First-principles data

crystal  theory  d_min(C–W), adsorbate C to surface W [Å]  d_min(H–W), adsorbate H to surface W [Å]  d_min(N–W), adsorbate N to surface W [Å]  r(C–H) within the adsorbate [Å]  longest C-C bond length in the adsorbate [Å]  r(C–N) within the adsorbate [Å]
adsorbed CH₃C(CH)(CH₃)NH₂ on W(110)  rev-vdW-DF2  2.22  1.97  2.27  1.18  1.55  1.52